Simulation summary

We ran rev-vdW-DF2 on AlClI adsorbed on CoAl(110) exposing both Al and Co atoms (remark: a bond is so stretched that an adsorbate may be little more than its pieces; some starts fell apart, so it may be short-lived) and found that its shortest Al–Co bond length between adsorbate and surface is 2.23 angstrom, its minimum Al(ads)-Al(surf) bond distance is 2.81 angstrom, its shortest I–Co bond length between adsorbate and surface is 2.57 angstrom, its shortest I–Al bond length between adsorbate and surface is 3.04 angstrom and its Al–Cl bond length in the adsorbate is 2.11 angstrom.